First-principles data

formula  system  method  remark  E_th (thermochemical, 0 K) [eV]
gas-phase ion-pair formation e⁻ + TeMe(NEt2) → Te(NEt2)⁺ + CH3⁻ + e⁻  -  r²SCAN-D4//ωB97X-D3(BJ)  not checked against measurements; a ground state's spin is unsure  9.14
gas-phase dissociative ionization e⁻ + GaCl2(NMe2) → GaCl2 + NMe2⁺ (rearranged) + 2 e⁻  -  B2GP-PLYP-D3(BJ)//ωB97X-D3(BJ)  not checked against measurements  8.98
gas-phase dissociative electron attachment e⁻ + PdCp2 → PdCp⁻ (rearranged) + Cp  -  B2GP-PLYP-D3(BJ)//ωB97X-D3(BJ)  not checked against measurements; a ground state's spin is unsure  1.15
the gas-phase dissociative ionization e⁻ + WCl5(NHtBu) → WCl5 + NHtBu⁺ (rearranged) + 2 e⁻  -  ωB97M-V//ωB97X-D3(BJ)  not checked against measurements  6.91
gas-phase dissociative electron attachment e⁻ + Cu(nacnac)(OH2) → Cu(OH2) + nacnac⁻  nacnac: N,N'-dimethyl-2,4-pentanediiminato  B2GP-PLYP-D3(BJ)//ωB97X-D3(BJ)  not checked against measurements  2.10
the gas-phase dissociative ionization e⁻ + NbCl5(NMe3) → NbCl4(NMe3) + Cl⁺ + 2 e⁻  -  r²SCAN-D4//ωB97X-D3(BJ)  not checked against measurements  16.00
gas-phase ion-pair formation e⁻ + MgCp(SiH3) → Mg(SiH3)⁺ + Cp⁻ + e⁻  -  B2GP-PLYP-D3(BJ)//ωB97X-D3(BJ)  not checked against measurements  8.24
gas-phase dissociative electron attachment e⁻ + CrO2(OH)(OiPr) → CrO(OH)(OiPr) + O⁻  -  r²SCAN-D4//ωB97X-D3(BJ)  not checked against measurements; the double hybrid and the other functionals disagree  3.75
gas-phase dissociative electron attachment e⁻ + AsMe2(NiPr2) → AsMe(NiPr2)⁻ + CH3  -  ωB97M-V//ωB97X-D3(BJ)  not checked against measurements  1.85
gas-phase ion-pair formation e⁻ + Cu(acac)(PMe3) → Cu(acac)⁻ + PMe3⁺ + e⁻  acac: acetylacetonato  B2GP-PLYP-D3(BJ)//ωB97X-D3(BJ)  not checked against measurements  9.36
gas-phase dissociative electron attachment e⁻ + GaMe2(NEtMe) → GaMe(NEtMe) + CH3⁻  -  CCSD(T)//ωB97X-D3(BJ)  not checked against measurements  3.27
gas-phase ion-pair formation e⁻ + WCl5(NMe3) → WCl4(NMe3)⁺ + Cl⁻ + e⁻  -  B2GP-PLYP-D3(BJ)//ωB97X-D3(BJ)  not checked against measurements  6.38